Relaxed structures from a DFT study of interstitial C in In3AlAs4 (P-43m)

They can include metastable forms and reference structures, such as a clean host or a free molecule. Learned potentials proposed many of the starting structures, and made any amorphous part.

A periodic cell (Al6As24CIn18, charge -1, atomic moments summing to 0.5 μB), relaxed in r2SCAN+rVV10 with forces of up to 0.12 eV/Å left:
49
Lattice="-5.9727 -5.9727 5.9727 -5.9727 5.9727 5.9727 -5.9727 0 -11.9455" pbc="T T T"
As -7.437 1.503 -7.461
In -9.115 -2.927 -6.061
Al -5.984 0.066 -6.075
In -8.967 3.041 -5.948
As -7.559 -1.262 -4.736
As -10.533 -4.576 -4.601
As -10.593 1.487 -4.598
In -11.97 -2.984 -3.099
In -6.354 -2.894 -3.124
In -3.045 -0.005 -3.054
In -5.979 2.962 -3.072
In -9.036 0.085 -3.041
In -11.962 3.091 -3.036
In -14.754 -0.028 -2.833
C -7.86 -4.016 -1.901
As -4.675 -1.449 -1.565
As -10.705 -1.27 -1.546
As -7.448 1.455 -1.474
As -10.468 4.639 -1.497
As -13.335 1.563 -1.364
In -9.095 -2.91 -0.37
Al -6.034 -0.026 -0.056
In -9.049 2.973 -0.019
Al -11.992 0.079 0.054
As -10.482 -4.492 1.285
As -7.542 -1.454 1.298
As -1.515 -1.416 1.352
As -4.587 1.405 1.38
As -13.418 -1.343 1.487
As -10.624 1.505 1.507
As -7.441 4.416 1.48
In -6.044 -3.034 2.801
In -8.989 0.012 2.942
In -3.018 0.021 2.962
In -5.99 2.906 3.017
In -14.812 0.278 3.09
As -4.678 -1.407 4.419
As -7.401 -4.579 4.451
As -10.465 -1.539 4.482
As -4.545 4.529 4.519
As -7.478 1.42 4.555
As -12.498 1.757 5.458
In -8.943 -3.074 5.915
Al -6.029 0.003 5.938
In -9.119 2.966 5.922
Al -5.999 5.959 5.919
Al -11.704 -0.326 6.211
As -7.445 -1.442 7.346
As -10.336 1.303 7.569
